Calculated properties

## Ba2Pt6SnP (C2/m)
r2SCAN meta-GGA results
G-modulus: 32.0 GPa
Young's modulus of elasticity: 87.4 GPa
Poisson's ratio ν: 0.37
crystallographic density Dx: 11.9 g/cm³
bulk modulus: 108 GPa
elastic anisotropy index Aᵁ: 1.3

## AlP3O9 (Cc)
r2SCAN meta-GGA results
G-modulus: 65.0 GPa
Young's modulus of elasticity: 152 GPa
Poisson's ratio ν: 0.17
crystallographic density Dx: 2.88 g/cm³
bulk modulus: 74.5 GPa
elastic anisotropy index Aᵁ: 0.25
experimental value: AlP3O9 (cubic, I-43d): density 2.71 g/cm³

## F11 Mn5 O1 (No. 1)
r2SCAN+U results
G-modulus: 22.2 GPa
Young's modulus of elasticity: 53.7 GPa
Poisson's ratio ν: 0.21
crystallographic density Dx: 3.65 g/cm³
bulk modulus: 28.3 GPa
elastic anisotropy index Aᵁ: 1.1

## D022 vanadium trialuminide
r2SCAN meta-GGA results
G-modulus: 111 GPa
Young's modulus of elasticity: 260 GPa
Poisson's ratio ν: 0.17
crystallographic density Dx: 3.79 g/cm³
bulk modulus: 132 GPa
elastic anisotropy index Aᵁ: 0.30

## Cu2 Ga1 Sc8 (No. 12)
r2SCAN meta-GGA results
G-modulus: 32.9 GPa
Young's modulus of elasticity: 84.8 GPa
Poisson's ratio ν: 0.29
crystallographic density Dx: 4.01 g/cm³
bulk modulus: 66.4 GPa
elastic anisotropy index Aᵁ: 0.51

## AgAu2GeTe4 (I-42m)
r2SCAN+rVV10 results
G-modulus: 12.4 GPa
Young's modulus of elasticity: 34.7 GPa
Poisson's ratio ν: 0.40
crystallographic density Dx: 7.51 g/cm³
bulk modulus: 57.1 GPa
elastic anisotropy index Aᵁ: 1.3

## Bi1 Ca1 O5 P1 (No. 2)
r2SCAN meta-GGA results
G-modulus: 29.6 GPa
Young's modulus of elasticity: 75.4 GPa
Poisson's ratio ν: 0.27
crystallographic density Dx: 5.35 g/cm³
bulk modulus: 52.7 GPa
elastic anisotropy index Aᵁ: 4.7

## B2 O6 Si1 Sr1 (No. 148)
r2SCAN meta-GGA results
G-modulus: 70.9 GPa
Young's modulus of elasticity: 182 GPa
Poisson's ratio ν: 0.29
crystallographic density Dx: 3.81 g/cm³
bulk modulus: 129 GPa
elastic anisotropy index Aᵁ: 3.1

## Ca1 Mg4 Rh1 (No. 51)
r2SCAN meta-GGA results
G-modulus: 22.6 GPa
Young's modulus of elasticity: 57.7 GPa
Poisson's ratio ν: 0.28
crystallographic density Dx: 2.89 g/cm³
bulk modulus: 42.8 GPa
elastic anisotropy index Aᵁ: 0.60

## Co1 Sn3 Y3 (No. 12)
r2SCAN meta-GGA results
G-modulus: 41.9 GPa
Young's modulus of elasticity: 106 GPa
Poisson's ratio ν: 0.26
crystallographic density Dx: 6.54 g/cm³
bulk modulus: 73.4 GPa
elastic anisotropy index Aᵁ: 0.58

## Ag6 F12 Tl1 (No. 148)
r2SCAN meta-GGA results
G-modulus: 12.3 GPa
Young's modulus of elasticity: 34.6 GPa
Poisson's ratio ν: 0.41
crystallographic density Dx: 6.24 g/cm³
bulk modulus: 64.2 GPa
elastic anisotropy index Aᵁ: 0.26

## Al3 Ga4 Y2 (No. 64)
r2SCAN meta-GGA results
G-modulus: 48.7 GPa
Young's modulus of elasticity: 122 GPa
Poisson's ratio ν: 0.25
crystallographic density Dx: 5.23 g/cm³
bulk modulus: 82.0 GPa
elastic anisotropy index Aᵁ: 0.11